## ordered Si₀.₅Ge₀.₁₂₅Sn₀.₃₇₅ (R3m), -0.8% biaxial strain in the (0001) plane
PBEsol results
strain perpendicular to the (0001) plane: 0.452 %

## MgZn₂In₂O₆ (R3m), +2.4% biaxial strain in the (0001) plane
PBEsol results
strain perpendicular to the (0001) plane: -2.062 %

## NbWS₄ (P6̄m2), -0.5% biaxial strain in the (0001) plane
PBE+D3(BJ) results
strain perpendicular to the (0001) plane: 0.094 %

## GaAl₂PAs₂ (P3m1), +2.25% biaxial strain in the (0001) plane
PBE results
strain perpendicular to the (0001) plane: -1.000 %